DFT results

ωB97M-V/C-PCM//B3LYP-D4 with no outer waters and a literature proton hydration energy gives [In(C₃H₃O₄)(H₂O)₅]²⁺ = [In(C₃H₂O₄)(H₂O)₄]⁺ + H₂O + H⁺ (aqueous) (ligand, in any protonation state: malonate) (remark: the same calculation in ωB97M-V/SMD missed its lab check) an acidity constant pK_a at 25 °C of -2.9.
r2SCAN ΔSCF on r2SCAN+rVV10 geometries gives a C atom (bonded to 3 H and Si; one of 3 alike) of intact adsorbed SiMe3(NMe2) on bare (110) face of RuAl (surface coverage 1.00 nm⁻²) (remark: its lab check passed, but had no case like this; the hole is probably overscreened in this small cell; a charge-transfer final state, so the main line may lie higher) a C 1s core-electron binding energy (CEBE) from EF on a scale anchored to one measured line of 285.17 eV.
DFT-LDA gives Sc-substituted wurtzite GaN (41.7% of all cation sites) with neighboring c-plane cation layers filled one by one (fully relaxed Ga₂₈Sc₂₀N₄₈ supercell) (remark: the same calculation in HSE06 missed its lab check) a theoretical E_gap (counting any defect levels) of 2.63 eV.
r2SCAN with semicore states predicts that an In atom (bonded to 6 O at 2.10 to 2.40 Å) in amorphous In-Zn oxide (In:Zn = 1:2) (defect-free, quenched sample 2) (remark: such values missed their lab check, which had only other elements; a learned potential made the glass) has a ¹¹⁵In NMR quadrupolar coupling parameter C_Q of -245 MHz.
r2SCAN meta-GGA gives an O atom (bonded to 2 In and 2 Ga; 2.67 Å from the defect) at interstitial H (charge -1; as H on metal; nearest metals In at 1.7 Å, Ga at 2.3 Å, In at 3.0 Å, Ga at 3.2 Å and Ga at 3.2 Å) in amorphous InGaO_x (In/Ga = 3/1) (remark: such values missed their lab check; a learned potential made the glass; the structure isn't a minimum in HSE06; usually not the lowest form at this charge; includes a lasting rearrangement of the glass) an electric quadrupole coupling constant C_Q of the O-17 nucleus of -2.68 MHz and a η (EFG) of 0.37.
optB88-vdW//rev-vdW-DF2 gives TaCl₃* → TaCl₂* + Cl* on the Al-terminated Al₃Ta(110) surface (remark: this method puts whole depositions too far uphill) a surface reaction energy ΔE, each adsorbate in its own cell of 0.01 eV.
r2SCAN ΔSCF on HSE06 geometries predicts that an As atom (bonded to 2 Ga at 2.49 Å and 2 In at 2.62 Å; 9.6 Å into the In0.5Ga0.5As from the interface) in a stack of epitaxial In₀.₅Ga₀.₅As constrained to the in-plane lattice of its InP(001) substrate (remark: atoms' shifts narrowly missed their lab check; one small model of the interface; the alloy is an ordered stand-in) has an As 3d CLS vs. mean BE inside In₀.₅Ga₀.₅As of 0.00 eV.
rev-vdW-DF2 gives an ordered monolayer of the amine C4H11N (R-NH2 → RNH2*, R = butyl) on clean Cu(111) (2-molecule cell, 5.21 molecules/nm²) (remark: not checked against measurements) a substrate workfunction (WF) before SAM deposition of 5.07 eV.
rev-vdW-DF2//r2SCAN+rVV10 gives the reaction Ga* + 3 F* + 3 CH3OH(g) → Ga vacancy + Ga(OCH3)3(g) + 3 HF(g) at a top Ga atom (originally bonded to 3 F and 2 O) on surface-fluorinated β-Ga₂O₃(010), 11.6 F nm⁻² (1.37 nm² supercell) (remark: r2SCAN+rVV10 missed its lab check on which materials etch; the surface is metastable, as it has a lower form) a net reaction energy per atom removed of 4.71 eV.
HSE06 on r2SCAN geometries predicts that an In atom (neighbours O at 2.03, 2.08, 2.08 and 2.08 Å; nearest metal Zn at 3.02 Å; 2.51 Å from the defect) at an O vacancy holding one H (charge 0; as H on metal; the missing O was bonded to 3 In and 1 Ga; nearest metals In at 1.8 Å, In at 1.9 Å, In at 2.5 Å, In at 3.3 Å and In at 3.4 Å) in amorphous In-Ga-Zn-O (In:Ga:Zn = 4:1:1) (remark: a learned potential made the glass; it may ionize in a larger cell; this form is never the stable one in HSE06) has a s-orbital spin population in the atom's PAW sphere of 0.002 electrons, an on-site p spin magnetisation within the PAW radius of -0.001 electrons and an on-site d spin population (PAW sphere) of 0.000 electrons.
ωB97M-V/C-PCM//B3LYP-D4 predicts that the reaction of the SiGe oxide model cluster GeF₃-OSiH₃ with HF and H₃O⁺ in water that breaks the Ge–O bond (3 additional explicit water molecules, 1 M preassociated etchant, associative pathway) (remark: this method missed its lab check; in ωB97M-V/SMD it lies below a neighboring minimum, so is no barrier from that side) has a Gibbs free energy of TS3 (H transfer) relative to the separated reactants at 25 °C of -14.7 kJ mol⁻¹.
r2SCAN + dilute-defect thermodynamics with r2SCAN vibrations gives a vacant Al site in hexagonal YAl₃ (P6₃/mmc, #194) (remark: this method missed its lab check on diffusion in compounds) a log10 of the equilibrium defect site fraction (per lattice site) at 400 °C, on-stoichiometry of -11.2, a log₁₀ of the thermal-equilibrium defect concentration per lattice site at 400 °C for an 0.2 at.% Al excess of -13.4 and a log₁₀ of the thermal-equilibrium defect concentration per lattice site at 400 °C for an 0.2 at.% Y excess of -6.9.
binary-encounter-Bethe (BEB) theory on Hartree-Fock orbitals with an ωB97M-V threshold predicts that gaseous HfCp(OMe)2 (name: (cyclopentadienyl)dimethoxohafnium) (remark: not checked against measurements; Hartree-Fock's electronic state may differ from DFT's) has a total electron ionization cross section at 8 eV of 0.663 Å², a total electron ionization cross section at 10 eV of 1.38 Å², a total electron ionization cross section at 12 eV of 2.51 Å², a total electron ionization cross section at 15 eV of 4.69 Å², a total electron ionization cross section at 20 eV of 9.30 Å² and a total electron ionization cross section at 30 eV of 16.4 Å².
transition-state theory on ωB97M-V//r2SCAN+rVV10 gives the reaction [C4H4N]* + HfCp(NMe2)3 → NMe2* + [C4H4N]Hf(C5H5)(NMe2)2 (HfCp(NMe2)3 = (cyclopentadienyl)tris(dimethylamido)hafnium) at a full inhibitor layer of pyrrole (bound by pyrrole + OH* → C4H4N* + H2O; 3.3 per nm²), less one molecule per cell, on a-HfO₂ with a surface OH coverage of 6.7 per nm² (surface cell area 1.19 nm², p = 10 Pa) (remark: not checked against measurements; from a constrained structure, not a true saddle; one patch of a glass that a learned potential made; with estimated vibrations) an Arrhenius activation energy at 250 °C, relative to the adsorbed state of 1.08 eV, a lg(k/s⁻¹) for the reaction starting from the adsorbed state, 250 °C of 0.0, a log10(k_rev/s⁻¹) at 250 °C of 3.2 and a log10 of the reaction probability per impingement at T = 250 °C of -5.8.
scalar-relativistic PBE0 gives the vanadium–rhodium neutral-atom pair in isolation (classical trajectories on the repulsive branch of the lowest potential curve found, at the stated c.m. energy) (remark: not checked against measurements) an elastic momentum-transfer cross section Qm at 100 eV of 3.64 Å², an elastic momentum-transfer cross section Qm at 300 eV of 2.36 Å², an elastic momentum-transfer cross section Qm at 1000 eV of 1.35 Å² and an elastic momentum-transfer cross section Qm at 3000 eV of 0.704 Å².
RPBE//rev-vdW-DF2 gives the reaction SiH3SiHSiH3* → SiH3SiH* + SiH3* on Si-terminated NiSi2(111) (remark: not checked against measurements) a surface reaction energy ΔE, each adsorbate in its own cell of -0.21 eV.
transition-state theory on r2SCAN+rVV10 predicts that (cyclopentadienyl)tris(dimethylamido)hafnium adsorbed on a full inhibitor layer of trimethoxy(phenyl)silane (bound by SiPh(OMe)3 + H* → SiC8H11O2* + CH4O; 2.1 per nm²), less one molecule per cell, on amorphous SiO2 with 4.1 OH per nm² (1.45 nm² cell, gas at 10 Pa) (remark: not checked against measurements; one patch of a glass that a learned potential made; the reference layer relaxed to a lower form; the slab has a lower form; with estimated vibrations) has a log10 of the equilibrium fractional coverage by the intact molecule at 250 °C, ignoring reactions of -5.7.
DD-PBE0 predicts that the O-site N dopant in amorphous InGaZnO (In/Ga/Zn = 1/3/2) (host O site with Ga/Zn/Ga/Zn neighbours originally at 1.84/1.98/2.01/2.16 Å) (remark: a learned potential made the glass; not checked against measurements, and a related check on crystals missed; one site in one model) has an E_CBM - E(+/−) of 1.51 eV and an E(+/−) - E_VBM of 2.47 eV.
ωB97M-V/SMD//B3LYP-D4 predicts that the aqueous cleavage of the Ge-Si bond of GeH3-SiH3 (a cluster model of SiGe) by water (3 further explicit waters, in pure water, direct path with no adduct) (remark: this method missed its lab check) has a free energy of the pre-reaction complex with respect to the isolated reactants at 25 °C of 21.9 kJ mol⁻¹, a free energy ΔG at 25 °C of the first activated complex, in which Ge-O forms as Ge-Si breaks, taking the separated reactants as zero of 195.6 kJ mol⁻¹, an intermediate free energy referenced to the free reactants (bond broken, entering group bonded to the centre, 25 °C) of 179.3 kJ mol⁻¹ and a ΔG(separated reactants → product complex) at 25 °C of 14.6 kJ mol⁻¹.
PBE0-D3(BJ)//ωB97X-D3(BJ) gives the gas-phase ion-pair formation e⁻ + SiCpH2 → SiCpH⁺ + H⁻ + e⁻ (remark: not checked against measurements) a 0 K thermochemical threshold energy of 8.87 eV.
PBEsol on r2SCAN+rVV10 geometries gives a vacancy of O at the 180° domain wall on (100) in polar orthorhombic (Pca21) Hf0.5Zr0.5O2 (with the tetragonal pattern kept and the polar layers in register, cations ordered in planes that alternate along c, charge 0, defect at (0.25, 0.75, 0.25) of the non-polar parent's cell, 3-fold O site, one defect per 51 Å² of wall, wall moving with oxygen staying in its cation tetrahedron) (remark: not checked against measurements; the wall slides freely from some places; the fixed cell favours places midway through a step; depends on the cell's width) a domain-wall step barrier through the defect, easier direction of 0.060 eV, a ΔE‡ of the domain-wall step through the defect, harder direction of 0.062 eV, an overall energy barrier for the domain wall to pass the defect, easier direction of 0.385 eV and an overall DW propagation barrier across the defect site (harder direction) of 0.391 eV.
ωB97M-V/C-PCM//B3LYP-D4 predicts that the splitting of the germanium model compound GeH(GeH₃)F-GeH₃ at the Ge-Ge bond by the OH⁻ anion in water (3 additional explicit water molecules, 1 M etchant, associative mechanism) (remark: this method missed its lab check; no saddle was found, so a constrained structure stands in for it) has a ΔG‡(TS1) vs. separated reactants (Ge–O formation, 25 °C) of 35.4 kJ mol⁻¹ and a free energy of the second transition state (Ge–Ge bond breaking) with respect to the isolated reactants at 25 °C of 53.0 kJ mol⁻¹.
r2SCAN meta-GGA predicts that orthorhombic NiNbGe (Pnma, #62) (r²SCAN geometry, b < a < c setting) has a Sharvin conductance per unit area through the (111) plane of 0.360 ×10¹⁵ S/m².
ωB97M-V//ωB97X-D3(BJ) gives gaseous SbCl2(NHMe) (name: dichloro(methylamido)antimony) (remark: not checked against measurements) a vertical IE of 9.44 eV, an adiabatic electron affinity EA_ad of 1.56 eV and a negative-ion vertical detachment energy of 2.89 eV.
r2SCAN+rVV10 gives HfO₂ in the monoclinic P21/c structure, Sn content 6.25% of cation sites, uncompensated oxygen-vacancy content 1.56% of oxygen sites (relaxed lattice parameters and positions (zero stress), one Hf₃₀Sn₂O₆₃ SQS, no configurational averaging) (remark: not checked against measurements) a shortest lattice parameter of the pseudocubic cell of 5.078 Å, a pseudocubic lattice parameter bpc, with apc ≤ bpc ≤ cpc of 5.183 Å and a maximum pseudocubic lattice parameter of 5.264 Å.
PBEsol + Boltzmann transport with a constant mean free path gives ε-Cu3Sn (Pmmn) (r2SCAN structure, axes a < c < b) (remark: the same calculation in r2SCAN missed its lab check) an ordinary Hall effect (OHE) coefficient in a weak a-axis magnetic field at 295 K (negative for electrons) of 1.12 ×10⁻¹⁰ m³/C, a 295 K ordinary Hall coeff. (low field, B along b, − for electrons, + for holes) of 1.16 ×10⁻¹⁰ m³/C, a RH (ordinary, B → 0, B ∥ c, T = 295 K, negative if electron-like) of 1.63 ×10⁻¹⁰ m³/C and an ordinary RH at 295 K (low-field limit, directional average, negative if electron-like) of 1.30 ×10⁻¹⁰ m³/C.
HSE06 hybrid DFT predicts that Ti-site Ce in anatase TiO₂ (remark: not checked against measurements) has a minimum stable charge state of 0.00 e.
rev-vdW-DF2 predicts that the CH₃CH adsorbate on W(110) (remark: this method missed its lab check) has a formation energy referenced to gas-phase CH₄ and H₂ of 0.64 eV.
rev-vdW-DF2 gives the Ru(C₂H₅)(CO)₂* fragmentation step giving Ru(C₂H₅)(CO)* + CO* on an Ru(0001) slab (remark: this method puts whole depositions too far uphill) a surface reaction energy ΔE, each adsorbate in its own cell of -0.03 eV.
r2SCAN molecular dynamics gives a struck Al lattice atom in hexagonal AlN (P6₃mc, #186) (wurtzite structure, bonded to 4 N, 192-atom cell at 0 K, kicked along [0.78 0.11 -0.89 -1], 52° from pointing at a bonded neighbour, on a line that passes 1.0 Å from the Al atom 4.2 Å ahead, one trajectory after a recoil of 42.8 eV) an E_pot(t = 36.34 fs) − E_pot(perfect crystal) of 23.12 eV, an E_pot(t = 55.46 fs) − E_pot(perfect crystal) of 30.14 eV, an E_pot(t = 81.83 fs) − E_pot(perfect crystal) of 29.40 eV, an E_pot(t = 121.96 fs) − E_pot(perfect crystal) of 27.44 eV, an E_pot(t = 181.99 fs) − E_pot(perfect crystal) of 22.75 eV and an E_pot(t = 270.5 fs) − E_pot(perfect crystal) of 20.91 eV.
transition-state theory on HSE06-D3(BJ)//r2SCAN+rVV10 predicts that the reaction H* + H* → H2(g) (recombinative desorption) at two neighbouring atoms of a step's edge (Si-H and Ge-H) on H-covered Si(001)-2×1 with unrebonded SB steps (4.73 nm² cell) (remark: r2SCAN+rVV10 missed its lab check on barriers; a spin crossing wasn't calculated; a state with two lone dangling bonds may have a lower, spin-polarized form) has a decadic logarithm of the kinetic constant for passing over the barrier, k in s⁻¹, at 400 °C of -2.2, a decadic logarithm of the kinetic constant for passing over the barrier, k in s⁻¹, at 600 °C of 1.6, a decadic logarithm of the kinetic constant for passing over the barrier, k in s⁻¹, at 800 °C of 4.0 and a decadic logarithm of the kinetic constant for passing over the barrier, k in s⁻¹, at 1000 °C of 5.7.
r2SCAN meta-GGA predicts that the 11 O atoms (those within 4 Å of the defect) at an O vacancy (charge 0; the missing O was bonded to 3 In and 1 Zn; nearest metals Zn at 1.5 Å, In at 2.0 Å, In at 2.4 Å, In at 2.7 Å and In at 3.4 Å) in amorphous In-Ga-Zn oxide (In:Ga:Zn = 3:1:2) (remark: not checked against measurements; a learned potential made the glass; includes a lasting rearrangement of the glass) has a mean initial-state ΔEB(O 1s) relative to the same atoms with no defect of 0.06 eV.